[r2SCAN] Ti_Si at the coincidence-site interface between C54 TiSi2(001) and TiN(111) terminated by N, substituting on the most compressed Si site, one antisite atom per 1.38 nm², matched at 7:19 surface cells, rotated by 4.2°, TiN strained by -3.1% and -3.6%, with a the shortest axis and c the longest (remark: not checked against measurements; an idealized interface, with no sites tried inside the TiN): energy change on moving the solute from a substitutional site in bulk TiSi2 to the segregation site = -2.86 eV
[r2SCAN] TiSi2 (Strukturbericht C54), (131) twin boundary, Mn on Si site, substituting on the most open Si site, one solute atom per 0.73 nm², with a the shortest axis and c the longest (remark: not checked against measurements): energy change on moving the solute from a substitutional site in bulk TiSi2 to the segregation site = -0.72 eV
[RPBE+D4] W-for-Si substitutional defect at the coincidence heterointerface between C54 TiSi2(001) and two stacked graphene sheets, 0.59 nm² of interface per solute atom, supercell of 1:4 surface unit cells, rotated 0.1°, graphene strain -2.8% and -3.4%, cell setting with a shortest and c longest (remark: not checked against measurements; an idealized interface, with no sites tried inside the graphene): lowest segregation energy, referenced to a substitutional site in bulk TiSi2 (negative values favour segregation) = -1.90 eV
[RPBE] substitutional Ni_Si at the coincidence-site interface of C54-structure TiSi2(001) with 3C-SiC(111) terminated by Si, 1 solute atom/0.59 nm², supercell matching 3:7 surface cells, rotation θ = 10.7°, ε(SiC) = 1.6%, 1%, with a < b < c (remark: not checked against measurements; an idealized interface, with no sites tried inside the SiC): lowest segregation energy, referenced to a substitutional site in bulk TiSi2 (negative values favour segregation) = -2.14 eV